Computed values

| Compound | System | Theory | Remark | Result |
|---|---|---|---|---|
| bilayer of α-In2Se3-type Ga2S3 (fourfold side up) on α-In2Se3-type Ga2S3 (fourfold side down) midway between AbBcA BcAaB and AbBcA CaBbC stacking | stacking listed bottom to top, anions in uppercase | optB86b-vdW | not checked against measurements; sensitive to the choice of valence shells | energy relative to AbBcA BcAaB stacking 20.05 meV per unit cell; interlayer distance between facing atomic planes 3.190 Å |
| bilayer of α-In2Se3 (fourfold side up) on α-In2Se3 (fourfold side down) in AbBcA AbCcA stacking | stacking listed bottom to top, anions in uppercase | r2SCAN+rVV10 | not checked against measurements | energy relative to AbBcA BcAaB stacking 101.42 meV per unit cell; interlayer distance between facing atomic planes 3.886 Å |
| a bilayer of α-In2Se3-type Ga2Se3 (fourfold side up) on α-In2Se3-type Ga2Se3 (fourfold side down) midway between AbBcA BcAaB and AbBcA CaBbC stacking | sites lettered from the bottom, anions in capitals | HSE06-D3(BJ) on r2SCAN+rVV10 geometries | not checked against measurements; sensitive to the layer spacing, which this method didn't relax | energy relative to AbBcA BcAaB stacking 34.81 meV per unit cell |